We ran DFT-PBEsol on VIr2Zn in P4/mmm (-2% biaxial strain in the (001) plane) (remark: without LO-TO splitting) and found that its ω_max(Γ) is 291 1/cm. We ran DFT-PBEsol on Ta2CuAl3 in R-3m, no. 166 and found that its softest optical mode frequency at q = 0 (negative if unstable) is 124.0 1/cm.